First-principles data

- OH-terminated amorphous SiO<sub>2</sub> (4.1 OH nm⁻²), NH3 adsorbed on a full inhibitor layer of (dimethylamino)trimethylsilane (bound by SiMe3(NMe2) + H* → SiC3H9* + C2H7N; 2.8 per nm²), 1.45 nm² cell: ωB97M-V//r²SCAN+rVV10 (remark: r2SCAN+rVV10 missed its lab check on layers' densities and losses; one patch of a glass that a learned potential made; the slab has a lower form) molecular adsorption energy (negative if bound) -0.37 eV